First-principles data

DFT (PBE) predicts that the (11$\bar{2}$0) WAlN$_{2}$ surface (P3m1) (t$_{film}$ = 6.0 Å) has a conduction band minimum below the vacuum level of 3.48 eV. WC predicts that a neutral Sc monovacancy (site 1 of 2) in Sc$_{2}$In$_{3}$AlN$_{6}$ (Pm) (24-atom supercell) (remark: doubtful: the moment doesn't fit the electron count, so bands are partly filled on this k-mesh) has a total spin magnetic moment of the cell of 2.057 μ_B and a highest spin moment of any atom of 0.376 μ_B.